Computed values

rhombohedral ordered PbZnSe1.5Te0.5 (R3m) (lattice parameters set to Cd2Zn2Se3Te values) was studied in DFT-r2SCAN, where its average nearest-neighbor distance equals 2.560 Å and its ⟨d⟩ from the Pb site to its 4 NNs equals 2.786 Å.